Computed values

Calculations on a free-standing HfO2 slab (parent phase: monoclinic P21/c, orientation: (100), cation layers: 6) (both in-plane lattice parameters strained by -3%, bare faces) with r²SCAN+rVV10 (remark: this method missed its lab check) yield a deviation of the cation interplanar spacing d_1,2 from its bulk value (planes indexed from the surface, averaged over the two film surfaces) of -1.6 %, a deviation of the cation interplanar spacing d_2,3 from its bulk value (planes indexed from the surface, averaged over the two film surfaces) of 0.3 % and a deviation of the cation interplanar spacing d_3,4 from its bulk value (planes indexed from the surface, averaged over the two film surfaces) of -0.2 %.